1. K1 Li1 Na1 Sb1 [No. 160]: DFT (PBEsol) arithmetic mean of the Voigt and Reuss shear moduli 10.02 GPa, aggregate Young's modulus Y (VRH) 24.31 GPa, C11 43.70 GPa, C12 8.66 GPa, C13 3.30 GPa
2. ordered Al1.5Ga0.5Te3 [No. 1]: SevenNet-0 (machine-learned potential) arithmetic mean of the Voigt and Reuss shear moduli 11.06 GPa, aggregate Young's modulus Y (VRH) 28.27 GPa, ω_max(Γ) of the simulation cell 313.4 cm-1, mixing enthalpy with respect to Imm2 Al2Te3 and Imm2 Ga2Te3 -3.501 meV per atom, ν_VRH 0.278, longitudinal sound speed in the polycrystalline material 2.790 km s⁻¹
3. Al3 Cu3 Nb1 Ta1 [No. 99]: PET-OMAD-S (machine-learned potential) arithmetic mean of the Voigt and Reuss shear moduli 63.72 GPa, aggregate Young's modulus Y (VRH) 165.5 GPa, C11 197.8 GPa, C12 118.3 GPa, C13 98.86 GPa, C33 206.1 GPa
4. Au1 Ni1 Y1 Zn1 [No. 160]: SevenNet-l3i5 (machine-learned potential) arithmetic mean of the Voigt and Reuss shear moduli 29.34 GPa, aggregate Young's modulus Y (VRH) 79.54 GPa, C11 148.2 GPa, C12 94.47 GPa, C13 70.76 GPa, C33 96.19 GPa
5. Ag4 Al1 [No. 71]: EAM (force field) arithmetic mean of the Voigt and Reuss shear moduli 29.95 GPa, aggregate Young's modulus Y (VRH) 81.48 GPa, ν_VRH 0.360, longitudinal sound speed in the polycrystalline material 3.903 km s⁻¹, polycrystalline transverse sound velocity 1.824 km s⁻¹, Θ_D (elastic) 238.2 K
6. O9 Sr3 Ti2 Zr1 [No. 164]: DFT (PBEsol) arithmetic mean of the Voigt and Reuss shear moduli 104.6 GPa, aggregate Young's modulus Y (VRH) 261.9 GPa, C11 312.4 GPa, C12 107.2 GPa, C13 113.2 GPa
7. Ag2 Cu1 Rh1 [No. 99]: PET-OMat-S (machine-learned potential) arithmetic mean of the Voigt and Reuss shear moduli 40.93 GPa, aggregate Young's modulus Y (VRH) 110.8 GPa, C11 181.0 GPa, C12 90.12 GPa, C13 111.5 GPa, C33 146.0 GPa
8. As3 B4 P1 [No. 8]: DFT (PBEsol) arithmetic mean of the Voigt and Reuss shear moduli 136.8 GPa, aggregate Young's modulus Y (VRH) 313.7 GPa, ω_max(Γ) of the simulation cell 738.5 cm-1, mixing enthalpy with respect to P63mc BP and P63mc BAs 12.74 meV per atom, ν_VRH 0.147, theoretical Vickers hardness (H_v, empirical model) 20.66 GPa
9. N2 O1 Zr2 [No. 139]: vdW-DF3-opt1 arithmetic mean of the Voigt and Reuss shear moduli 37.47 GPa, aggregate Young's modulus Y (VRH) 104.0 GPa, C11 186.2 GPa, C12 131.8 GPa, C13 126.7 GPa
10. TaNb3Pd8 [C2/m]: PET-MAD-S 1.6 (machine-learned potential) arithmetic mean of the Voigt and Reuss shear moduli 69.03 GPa, aggregate Young's modulus Y (VRH) 184.7 GPa, ω_max(Γ) of the simulation cell 242.6 cm-1, mixing enthalpy with respect to Immm TaPd2 and Immm NbPd2 -0.268 meV per atom, ν_VRH 0.338, longitudinal sound speed in the polycrystalline material 4.919 km s⁻¹
11. Nb2CrRu [Fm-3m]: PET-OMAD-S (machine-learned potential) arithmetic mean of the Voigt and Reuss shear moduli 79.34 GPa, aggregate Young's modulus Y (VRH) 212.3 GPa, C11 378.7 GPa, C12 138.2 GPa, C44 59.69 GPa, ν_VRH 0.338
12. S1 Sb1 Se1 [No. 8]: rev-vdW-DF2 arithmetic mean of the Voigt and Reuss shear moduli 13.14 GPa, aggregate Young's modulus Y (VRH) 33.73 GPa, ω_max(Γ) of the simulation cell 346.9 cm-1, ν_VRH 0.284
13. Br1 C1 I1 N2 Sr2 [No. 8]: PET-MAD-S 1.6 (machine-learned potential) arithmetic mean of the Voigt and Reuss shear moduli 13.41 GPa, aggregate Young's modulus Y (VRH) 34.63 GPa, ν_VRH 0.291, longitudinal sound speed in the polycrystalline material 3.409 km s⁻¹, polycrystalline transverse sound velocity 1.851 km s⁻¹, Θ_D (elastic) 208.7 K
14. Ni2 Si1 Sr1 [No. 59]: PET-OMat-S (machine-learned potential) arithmetic mean of the Voigt and Reuss shear moduli 23.15 GPa, aggregate Young's modulus Y (VRH) 62.24 GPa, ν_VRH 0.344, longitudinal sound speed in the polycrystalline material 4.326 km s⁻¹, polycrystalline transverse sound velocity 2.108 km s⁻¹, Θ_D (elastic) 266.2 K
15. ordered In0.2Ga0.8Sb [No. 82]: DFT (PBEsol) arithmetic mean of the Voigt and Reuss shear moduli 28.15 GPa, aggregate Young's modulus Y (VRH) 70.93 GPa, C11 81.23 GPa, C12 30.20 GPa, C13 36.09 GPa, C33 75.86 GPa
16. Ag1 Al3 Ge2 Mg3 [No. 189]: PET-MAD-S 1.6 (machine-learned potential) arithmetic mean of the Voigt and Reuss shear moduli 30.32 GPa, aggregate Young's modulus Y (VRH) 79.30 GPa, C11 106.2 GPa, C12 54.11 GPa, C13 41.35 GPa, C33 132.7 GPa
17. Ag1 Au1 Cs2 Te2 [No. 187]: PET-OMat-S+D3(BJ) (machine-learned potential) arithmetic mean of the Voigt and Reuss shear moduli 15.32 GPa, aggregate Young's modulus Y (VRH) 38.84 GPa, C11 68.74 GPa, C12 33.36 GPa, C13 10.55 GPa, C33 32.35 GPa
18. As2 W1 [No. 187]: DFT (PBEsol) arithmetic mean of the Voigt and Reuss shear moduli 58.62 GPa, aggregate Young's modulus Y (VRH) 151.2 GPa, C11 167.3 GPa, C12 63.06 GPa, C13 90.04 GPa, C33 324.9 GPa
19. Mn2 Pd1 Sc3 [No. 123]: SevenNet-0 (machine-learned potential) (remark: doubtful: it relaxed to a cell whose proportions differ from the given one's by over 8%) arithmetic mean of the Voigt and Reuss shear moduli 21.87 GPa, aggregate Young's modulus Y (VRH) 60.31 GPa, C11 113.5 GPa, C12 64.32 GPa, C13 69.70 GPa, C33 113.4 GPa
20. ZrNH [F-43m]: DFT (r2SCAN) arithmetic mean of the Voigt and Reuss shear moduli 109.2 GPa, aggregate Young's modulus Y (VRH) 277.9 GPa, C11 366.1 GPa, C12 121.5 GPa, C44 101.3 GPa
21. ordered In0.8Al0.2N [No. 160]: DFT (PBEsol) arithmetic mean of the Voigt and Reuss shear moduli 57.76 GPa, aggregate Young's modulus Y (VRH) 152.9 GPa, C11 235.2 GPa, C12 101.7 GPa, C13 87.26 GPa, C33 281.9 GPa
22. Cs4Zn4As3P [Imm2]: MACE-MPA-0 (machine-learned potential) arithmetic mean of the Voigt and Reuss shear moduli 18.91 GPa, aggregate Young's modulus Y (VRH) 46.41 GPa, ω_max(Γ) of the simulation cell 260.5 cm-1, mixing enthalpy with respect to P63/mmc CsZnP and P63/mmc CsZnAs 3.557 meV per atom, ν_VRH 0.227, longitudinal sound speed in the polycrystalline material 3.405 km s⁻¹
23. Ba1 P1 Rb1 [No. 194]: MACE-MPA-0 (machine-learned potential) arithmetic mean of the Voigt and Reuss shear moduli 16.90 GPa, aggregate Young's modulus Y (VRH) 42.80 GPa, C11 59.46 GPa, C12 34.16 GPa, C13 15.18 GPa, C33 39.98 GPa
24. ordered KTlSe0.5S1.5 [No. 42]: PET-OMAD-S (machine-learned potential) arithmetic mean of the Voigt and Reuss shear moduli 11.63 GPa, aggregate Young's modulus Y (VRH) 29.82 GPa, ω_max(Γ) of the simulation cell 285.4 cm-1, mixing enthalpy with respect to I4/mcm KTlSe2 and I4/mcm KTlS2 4.154 meV per atom, ν_VRH 0.283, longitudinal sound speed in the polycrystalline material 2.708 km s⁻¹
25. TaNiCu2 [P4/mmm]: PET-OMat-S (machine-learned potential) arithmetic mean of the Voigt and Reuss shear moduli 35.99 GPa, aggregate Young's modulus Y (VRH) 100.9 GPa, C11 193.1 GPa, C12 152.2 GPa, C13 170.8 GPa, C33 172.5 GPa
26. Ga2 Mn1 O4 [No. 82]: DFT (LDA) arithmetic mean of the Voigt and Reuss shear moduli 25.96 GPa, aggregate Young's modulus Y (VRH) 71.23 GPa, C11 109.7 GPa, C12 89.28 GPa, C13 82.06 GPa, C33 107.9 GPa
27. Ag2 Sb1 Sc1 [No. 123]: PET-OMAD-S (machine-learned potential) arithmetic mean of the Voigt and Reuss shear moduli 37.23 GPa, aggregate Young's modulus Y (VRH) 97.28 GPa, C11 135.0 GPa, C12 79.91 GPa, C13 58.88 GPa, C33 103.2 GPa
28. Cl6 K1 Na2 Y1 [No. 146]: PET-OMAD-S (machine-learned potential) arithmetic mean of the Voigt and Reuss shear moduli 7.02 GPa, aggregate Young's modulus Y (VRH) 18.69 GPa, C11 28.58 GPa, C12 15.84 GPa, C13 13.36 GPa, C33 25.33 GPa
29. Ge2 La1 Si1 Zn1 [No. 107]: MACE-MPA-0 (machine-learned potential) arithmetic mean of the Voigt and Reuss shear moduli 13.02 GPa, aggregate Young's modulus Y (VRH) 36.72 GPa, C11 86.01 GPa, C12 68.88 GPa, C13 50.52 GPa, C33 98.08 GPa
30. ordered InP0.5As0.25Sb0.25 [No. 82]: GFN1-xTB (tight binding) arithmetic mean of the Voigt and Reuss shear moduli 14.90 GPa, aggregate Young's modulus Y (VRH) 41.24 GPa, C11 74.27 GPa, C12 51.54 GPa, C13 52.12 GPa, C33 72.26 GPa
31. ordered In0.4Al0.6As0.8Sb0.2 [No. 160]: SevenNet-l3i5 (machine-learned potential) arithmetic mean of the Voigt and Reuss shear moduli 23.39 GPa, aggregate Young's modulus Y (VRH) 61.44 GPa, C11 87.32 GPa, C12 37.77 GPa, C13 36.20 GPa, C33 100.1 GPa
32. CdHg4Zn3S8 [P3m1]: DFT (PBEsol) arithmetic mean of the Voigt and Reuss shear moduli 19.88 GPa, aggregate Young's modulus Y (VRH) 54.08 GPa, C11 86.40 GPa, C12 49.68 GPa, C13 48.37 GPa, C33 120.6 GPa